Simulation summary

Compound, Space group, System, Theory, Remark, Result
elpasolite AlNaRb2F6, -, holes in the valence band, HSE06 with spin–orbit coupling, "The holes are so heavy that they may hop rather than move in bands, which the calculation assumes", "Seebeck coefficient (1e+18 cm⁻³ doping, 300 K) 837 μV K⁻¹; Seebeck coefficient (1e+19 cm⁻³ doping, 300 K) 638 μV K⁻¹; Seebeck coefficient (1e+20 cm⁻³ doping, 300 K) 440 μV K⁻¹; Seebeck coefficient (1e+21 cm⁻³ doping, 300 K) 243 μV K⁻¹"
indium(II) telluride, "R-3m, rhombohedral", mobile electrons, HSE06 with spin–orbit coupling, -, "Seebeck coefficient (1e+18 cm⁻³ doping, 300 K) -433 μV K⁻¹; Seebeck coefficient (1e+19 cm⁻³ doping, 300 K) -240 μV K⁻¹; Seebeck coefficient (1e+20 cm⁻³ doping, 300 K) -83 μV K⁻¹; Seebeck coefficient (1e+21 cm⁻³ doping, 300 K) -20 μV K⁻¹"
Mg2GeO4, Fd-3m, holes, r2SCAN with spin–orbit coupling, -, "Seebeck coefficient (1e+18 cm⁻³ doping, 300 K) 759 μV K⁻¹; Seebeck coefficient (1e+19 cm⁻³ doping, 300 K) 560 μV K⁻¹; Seebeck coefficient (1e+20 cm⁻³ doping, 300 K) 364 μV K⁻¹; Seebeck coefficient (1e+21 cm⁻³ doping, 300 K) 176 μV K⁻¹"
Y4Te3S4, "C2/m, monoclinic", holes in the valence band, HSE06 with spin–orbit coupling, -, "Seebeck coefficient (1e+18 cm⁻³ doping, 300 K) 585 μV K⁻¹; Seebeck coefficient (1e+19 cm⁻³ doping, 300 K) 388 μV K⁻¹; Seebeck coefficient (1e+20 cm⁻³ doping, 300 K) 198 μV K⁻¹; Seebeck coefficient (1e+21 cm⁻³ doping, 300 K) 58 μV K⁻¹"
CuAu-type copper indium disulfide, -, mobile electrons, r2SCAN with spin–orbit coupling, "The undoped crystal's own electrons and holes change the coefficient by 10 μV/K or more up to 10¹⁸ per cm³ at 600 K and up to 10¹⁹ at 900 K, and the second set's often at heavier doping and lower temperature too. Those values hang on the gap, and on giving electrons and holes the same relaxation time. r2SCAN usually makes a gap too narrow. HSE06 gives these bands a gap of 1.12 eV", "Seebeck coefficient (1e+18 cm⁻³ doping, 300 K) -195 μV K⁻¹; Seebeck coefficient (1e+19 cm⁻³ doping, 300 K) -70 μV K⁻¹; Seebeck coefficient (1e+20 cm⁻³ doping, 300 K) -26 μV K⁻¹"
barium gallate, "Ama2, orthorhombic", holes in the valence band, HSE06 with spin–orbit coupling, -, "Seebeck coefficient (1e+18 cm⁻³ doping, 300 K) 683 μV K⁻¹; Seebeck coefficient (1e+19 cm⁻³ doping, 300 K) 486 μV K⁻¹; Seebeck coefficient (1e+20 cm⁻³ doping, 300 K) 296 μV K⁻¹; Seebeck coefficient (1e+21 cm⁻³ doping, 300 K) 137 μV K⁻¹"
BPSe4, "I-4, tetragonal", mobile electrons, HSE06 with spin–orbit coupling, -, "Seebeck coefficient (1e+18 cm⁻³ doping, 300 K) -498 μV K⁻¹; Seebeck coefficient (1e+19 cm⁻³ doping, 300 K) -302 μV K⁻¹; Seebeck coefficient (1e+20 cm⁻³ doping, 300 K) -124 μV K⁻¹; Seebeck coefficient (1e+21 cm⁻³ doping, 300 K) -26 μV K⁻¹"
GaYF6, "Fm-3m, cubic", holes in the valence band, r2SCAN with spin–orbit coupling, -, "Seebeck coefficient (1e+18 cm⁻³ doping, 300 K) 826 μV K⁻¹; Seebeck coefficient (1e+19 cm⁻³ doping, 300 K) 628 μV K⁻¹; Seebeck coefficient (1e+20 cm⁻³ doping, 300 K) 430 μV K⁻¹; Seebeck coefficient (1e+21 cm⁻³ doping, 300 K) 232 μV K⁻¹"
V2CaSr2O8, "R-3m, rhombohedral", holes in the valence band, r2SCAN with spin–orbit coupling, -, "Seebeck coefficient (1e+18 cm⁻³ doping, 300 K) 746 μV K⁻¹; Seebeck coefficient (1e+19 cm⁻³ doping, 300 K) 548 μV K⁻¹; Seebeck coefficient (1e+20 cm⁻³ doping, 300 K) 353 μV K⁻¹; Seebeck coefficient (1e+21 cm⁻³ doping, 300 K) 173 μV K⁻¹"
Ru2NbAl, Fm-3m, holes, r2SCAN with spin–orbit coupling, "The undoped crystal's own electrons and holes change the coefficient by 10 μV/K or more up to 10²⁰ per cm³ at 300 K, up to 10²⁰ at 600 K and up to 10²⁰ at 900 K, and the second set's often at heavier doping and lower temperature too. Those values hang on the overlap, and on giving electrons and holes the same relaxation time. HSE06 gives these bands a gap of 0.19 eV", "Seebeck coefficient (1e+18 cm⁻³ doping, 300 K) 0 μV K⁻¹; Seebeck coefficient (1e+19 cm⁻³ doping, 300 K) 2 μV K⁻¹; Seebeck coefficient (1e+20 cm⁻³ doping, 300 K) 21 μV K⁻¹; Seebeck coefficient (1e+21 cm⁻³ doping, 300 K) 37 μV K⁻¹"
Al2Zn3Se6, "R3, rhombohedral", mobile electrons, HSE06 with spin–orbit coupling, -, "Seebeck coefficient (1e+18 cm⁻³ doping, 300 K) -272 μV K⁻¹; Seebeck coefficient (1e+19 cm⁻³ doping, 300 K) -105 μV K⁻¹; Seebeck coefficient (1e+20 cm⁻³ doping, 300 K) -27 μV K⁻¹"
half-Heusler BiRhZr, -, holes in the valence band, r2SCAN with spin–orbit coupling, "The undoped crystal's own electrons and holes change the coefficient by 10 μV/K or more up to 10¹⁸ per cm³ at 900 K, and the second set's often at heavier doping and lower temperature too. Those values hang on the gap, and on giving electrons and holes the same relaxation time. HSE06 gives these bands a gap of 1.25 eV", "Seebeck coefficient (1e+18 cm⁻³ doping, 300 K) 508 μV K⁻¹; Seebeck coefficient (1e+19 cm⁻³ doping, 300 K) 313 μV K⁻¹; Seebeck coefficient (1e+20 cm⁻³ doping, 300 K) 140 μV K⁻¹; Seebeck coefficient (1e+21 cm⁻³ doping, 300 K) 46 μV K⁻¹"